Computed values

| crystal | case | method | remark | electric quadrupole coupling constant C_Q of the O-17 nucleus [MHz] |
|---|---|---|---|---|
| underdense amorphous InGaZnO$_4$ of density 5.24 g/cm³ | O atom (bonded to 1 In, 1 Ga and 2 Zn; 2.99 Å from the defect) at an O vacancy (charge +2; the missing O was bonded to 1 In, 1 Ga and 2 Zn; nearest metals In at 2.3 Å, Zn at 2.4 Å, Zn at 2.5 Å, Ga at 2.8 Å and Zn at 3.4 Å) | HSE06 on r2SCAN geometries | such values missed their lab check; a learned potential made the glass | 4.21 |